DFT results

We ran DD-r²SCAN on fluorine in an interstitial position adjacent to a substitutional aluminum impurity at the gallium site in hexagonal GaN (lowest formation energy configuration for each q) (remark: not checked against measurements) and found that its P$_{min}$ (q = -1, E$_{F}$ at VBM), lowest principal value of the elastic dipole tensor P$_{ij}$ (P > 0 for expansion) is 5.7 eV, its second-largest principal value of the elastic dipole tensor P$_{ij}$ at q = -1 with the Fermi level at the valence band edge (positive sign for expansion) is 7.6 eV and its highest elastic dipole principal value for the defect with charge -1, Fermi level at the top of the valence band (expansion positive) is 10.7 eV.
When the reaction Ni(acac)2* → Ni(acac)* + acac* on Ni/Si-terminated NiSi(111) precovered with 1.3 acac per nm² (1.54 nm² cell, acac: acetylacetonate) is calculated with rev-vdW-DF2 (remark: this method missed its lab check on clean surfaces' barriers; the saddle has no imaginary mode on a rigid slab; DFT didn't follow the whole path), the E$_{a}$ from the adsorbed reactant is 0.21 eV and the TS energy vs. gas-phase reactant is -1.55 eV.
When BaPdSi$_{3}$ [No. 107] (geometry optimized at the r²SCAN level) is calculated with PBEsol + Boltzmann transport with a constant relaxation time (remark: the same calculation in r2SCAN missed its lab check on Hall coefficients for a constant mean free path), the normal Hall coefficient at 295 K (low field along a, negative for n-type conduction) is 2.12 ×10⁻¹⁰ m³/C, the R$_{H}$ (ordinary, B → 0, B ∥ c, T = 295 K, negative if electron-like) is 3.09 ×10⁻¹⁰ m³/C and the direction-averaged initial slope dρ_H/dB of the ordinary Hall resistivity at 295 K (negative if electron-like) is 2.44 ×10⁻¹⁰ m³/C.
When a vacant silicon site adjacent to a substitutional phosphorus impurity at the silicon site in zincblende Si$_{0.5}$Ge$_{0.5}$ (an ordered alloy, charge 0, spin 1/2, about C1 symmetry, nucleus: Si with 4 Ge at 2.40 to 2.41 Å, 2.4 Å from the atom with the most spin) is calculated with PBEsol on HSE06 geometries (remark: the ground state is unsure; the isotropic part lacks core polarization), the Si-29 contact hyperfine constant is -9.75 MHz and the anisotropic ²⁹Si hyperfine constant b (A∥ = a + 2b) is -3.97 MHz.
When a stack of MoSe2, MoSe2 and WSe2 (bottom to top) in AbA BaB CbC stacking (stacking listed bottom to top, anions in uppercase, layers strained to a common in-plane lattice constant) is calculated with LDA (remark: not checked against measurements), the VB edge position relative to E$_{vac}$ on the upper side is -5.121 eV and the E$_{C}$ − E$_{vac}$,top is -4.160 eV.
We ran r²SCAN on Al-site Cl at the commensurate Al$_{3}$Sc(111)/TaN(0001) heterointerface, with TaN in the WC structure type and N-terminated (areal solute density 1/0.87 nm⁻², commensurate 1:4 surface cells, θ = 0°, ε(TaN) = -1.6%, -1.6%) (remark: not checked against measurements; an idealized interface, with no sites tried inside the TaN) and found that its E$_{seg}$,min (from a substitutional site in bulk Al$_{3}$Sc, negative if bound) is -1.06 eV.
When the reaction [C4H11O3P]* + Ru(tmm)(CO)3 → [C4H11O3P]Ru(tmm)(CO)2* + CO (Ru(tmm)(CO)3 = tricarbonyl(trimethylenemethane)ruthenium) at a full inhibitor layer of butylphosphonic acid (bound by BuPO3H2 + OH* → PC4H10O3* + H2O; 4.5 per nm²) on hydroxylated monoclinic ZrO$_{2}$(-111) facet bearing 4.5 bridging OH groups per square nanometer (surface cell area 1.33 nm², p = 10 Pa) is calculated with transition-state theory on optB88-vdW//r²SCAN+rVV10 (remark: not checked against measurements; an unconfirmed saddle; the reference layer relaxed to a lower form; the separated products may be too high; with estimated vibrations), the log10(net TOF / s⁻¹) at 150 °C, without competing reactions is -20.5, the log10(net TOF / s⁻¹) at 250 °C, without competing reactions is -16.5 and the log10(net TOF / s⁻¹) at 350 °C, without competing reactions is -13.8.
When the reaction C3H9OSi* + H2 → C3H10OSi + H* at a full inhibitor layer of (dimethylamino)trimethylsilane (bound by SiMe3(NMe2) + H* → SiC3H9* + C2H7N; 2.7 per nm²) on amorphous WO3 with 4.1 OH per nm² (a model of tungsten's native oxide) (1.46 nm² cell, gas at 10 Pa) is calculated with transition-state theory on HSE06-D3(BJ)//r²SCAN+rVV10 (remark: r2SCAN+rVV10 missed its lab check on layers' densities and losses; one patch of a glass that a learned potential made; the loss may only thin the layer; with estimated vibrations), the log10(net TOF / s⁻¹) at 150 °C, without competing reactions is -25.3, the log10(net TOF / s⁻¹) at 250 °C, without competing reactions is -20.1, the log10(net TOF / s⁻¹) at 350 °C, without competing reactions is -16.5 and the log10(net TOF / s⁻¹) at 450 °C, without competing reactions is -13.9.